Calculated properties

With PBE0-D3(BJ)/SMD//B3LYP-D4, we obtain for the aqueous reaction SiH2(CH3)(SiH2OH) + HF → SiH3(CH3) + SiH2F(OH) (undissociated molecules at 1 mol/L in pure water, no explicit solvent) (remark: checked against only a few measurements; the continuum hydrates HF too weakly) a ΔG of reaction (25 °C) of -133.1 kJ mol⁻¹. Calculations on Y-doped wurtzite Ga$_{0.75}$Sc$_{0.25}$N with Y on 12.5% of cation sites (zero external stress, random alloy modelled by one Ga$_{30}$Sc$_{12}$Y$_6$N$_{48}$ SQS) with r2SCAN+rVV10 yield a mean q$_B$(Ga) of 1.63 e, a mean q$_B$(Y) of 1.99 e, a mean q$_B$(Sc) of 1.89 e and a mean q$_B$(N) of -1.74 e. Calculations on a single interstitial La atom in a-Si$_3$N$_4$ (mean of per-cell minimum-energy sites) with r2SCAN+rVV10 on r2SCAN geometries (remark: not checked against measurements; a learned potential made the glass; the guest binds to a flaw of the glass in some cells; charge or spin leaves the guest in some cells) yield a donor level (0/1+) above E$_v$ of 2.53 eV. With r2SCAN+rVV10, we obtain for the etch reaction ZrF4(s) + 4 CH4(g) → Zr(CH3)4(g) + 4 HF(g) of ZrF$_4$ (bulk) (space group C2/c) an overall reaction energy per atom removed of 12.60 eV. With ωB97M-V//r2SCAN+rVV10, we obtain for the reaction N-H* + ZrCp(NMe2)3 → N-Zr(C5H5)(NMe2)2* + HNMe2 (ZrCp(NMe2)3 = (cyclopentadienyl)tris(dimethylamido)zirconium) on amorphous Si$_3$N$_4$ film surface with NH$_2$ and NH site densities of 4.3 and 4.3 nm⁻², respectively (1.16 nm² periodic slab model) (remark: not checked against measurements; its edge-sharing tetrahedra may be unusually reactive; one patch of a glass that a learned potential made; the slab has a lower form) an E(adsorbed products) − E(separated reactants) of -1.32 eV, an overall reaction energy, separated reactants to separated products of -0.99 eV and an energy cost of desorbing the volatile by-product of 0.33 eV. Calculations on the surface reaction Al(CH$_3$)$_2$(ads) + MoF$_6$(ads) → Al(CH$_3$)$_2$F(ads) + MoF$_5$(ads) on Mo(110) with harmonic transition-state theory on RPBE//rev-vdW-DF2 (remark: a pose with a barely broken bond is lower; only an estimate, as no saddle converged) yield a log₁₀(k_−1/s⁻¹), reverse step, per site with θ = 1 for each reacting adsorbate, T = 300 °C of -4.4. With r2SCAN on r2SCAN+rVV10 geometries, we obtain for one H2 molecule in amorphous sp²-bonded BN (at one cell's bottleneck, in a ring of 7 B and 7 N atoms, centred 2 Å from the nearest atom of the undisturbed glass, closest contact H to N 1.93 Å) (remark: not checked against measurements; the glass is a bond-switching model; for the intact gas, which may also react with the glass) an activation energy for permeation, from the gas phase to the top of the easiest path through the glass of 1.60 eV and a percolation barrier for diffusion through the glass, measured from the deepest site of 1.69 eV. With RPBE-D3//r2SCAN+rVV10, we obtain for SiF$_4$ on dehydrated amorphous SiO$_2$ with strained, exposed Si and 1.4 free OH/nm² (coverage 0.69 per nm², reacted: split into SiF3 (on O) and F (on Si), 1 Si-F bond opened) (remark: the same calculation in r2SCAN+rVV10 missed its lab check; one small patch, and a learned potential made the glass; the surface is metastable, as it has a lower form; other products may be lower) a reactive adsorption energy E$_{ads}$ vs. gas-phase adsorbate (more negative = stronger binding) of -2.89 eV. With DD-PBE0 on HSE06 geometries, we obtain for cobalt at the hafnium position (Co$_{\mathrm{Hf}}$) in m-HfO$_2$ (charge +2, spin 3/2, about C1 symmetry, nucleus: Co with 6 O at 1.84 to 1.97 Å, part of the defect and with the most spin) (remark: not checked against measurements; a lower, rearranged state exists; the ground state is unsure) a ⁵⁹Co nuclear quadrupole coupling constant of -149 MHz. Calculations on I atom loss from gaseous AlI$_3$ to form AlI$_2$ with B2GP-PLYP-D3(BJ)//ωB97X-D3(BJ) (remark: not checked against measurements) yield a D_0 of 3.32 eV. With HSE06//r2SCAN+rVV10, we obtain for rearranged OH-terminated amorphous InGaZnO$_4$ with 0.9 OH/nm² replaced by F (in-plane supercell area: 1.16 nm2) (remark: one patch of a glass that a learned potential made) a vacuum level shift relative to the unmodified surface, referenced to the electrostatic potential deep in the slab of 0.06 eV. Calculations on gaseous TiCl4(OMe2) (name: tetrachloro(dimethyl ether)titanium) with binary-encounter-Bethe (BEB) theory on Hartree-Fock orbitals with an ωB97M-V threshold (remark: not checked against measurements; Hartree-Fock's electronic state may differ from DFT's) yield a total cross section for ionization by electron impact at 12 eV of 0.306 Å², a total cross section for ionization by electron impact at 15 eV of 2.09 Å², a total cross section for ionization by electron impact at 20 eV of 7.11 Å², a total cross section for ionization by electron impact at 30 eV of 14.2 Å², a total cross section for ionization by electron impact at 50 eV of 20.3 Å² and a total cross section for ionization by electron impact at 70 eV of 21.7 Å².